Within HSE06, Mg-doped monoclinic HfO2 (P21/c) with 3.12% of cation sites doped, charge-compensating O vacancies on 1.56% of O sites and uncompensated O vacancies on a further 3.12% (0 GPa, Hf31MgO61 quasirandom supercell, single configuration) (remark: not checked against measurements) is found to have a computed electronic band gap (counting any defect levels) of 1.81 eV.
Within HSE06 on r²SCAN geometries, an O atom (bonded to 4 In; 2.46 Å from the defect) at interstitial H (charge -1; as a hydroxyl; nearest metals Ga at 2.4 Å, In at 2.7 Å, In at 2.7 Å, In at 2.9 Å and In at 3.1 Å) in a-InGaZnO (In:Ga:Zn = 4:1:1) (remark: such values missed their lab check; a learned potential made the glass; metals trap two of the electrons, and in HSE06 such forms are almost never as stable as charge +1; includes a lasting rearrangement of the glass) is found to have a ¹⁷O quadrupolar coupling constant C_Q of 2.88 MHz.